DFT results

r2SCAN+rVV10 gives tetragonal CdZnS2 [P-4m2] a ΔHf of -0.86 eV per atom. r2SCAN gives L21 Co2TaGa (ISPIN = 1) a ΔHf of -0.20 eV per atom.